Simulation summary

- sapphire (alumina), Pt_i, charge +4, atom: Al with 6 O at 1.77 to 2.07 Å, 2.4 Å from the defect: r2SCAN ΔSCF (remark: such values missed their lab check, which had only other elements; metastable, as the same atoms form a lower defect) Al 2p BE shift vs. pristine crystal 2.00 eV, initial-state term of ΔEB(Al 2p) (defective minus perfect crystal) 2.16 eV, screening contribution to the Al 2p binding-energy shift with respect to the pristine crystal -0.16 eV
- a-Al2O3 on a-InGaZnO4, Al atom (bonded to 5 O at 1.83 to 1.93 Å and 1 F at 2.08 Å; bonded to the added F; 1.2 Å into the amorphous Al2O3 from the interface) at W on Ga's site with added F (charge +2; at the interface) in a stack: r2SCAN ΔSCF on HSE06 geometries (remark: atoms' shifts narrowly missed their lab check; one small model of the interface; includes a wider rearrangement of the stack; atoms move off their sites; the frozen core made Al's shifts 12% off in test molecules) core-level shift (CLS) of Al 2p from its mean binding energy inside the pristine (defect-free) amorphous Al2O3 0.53 eV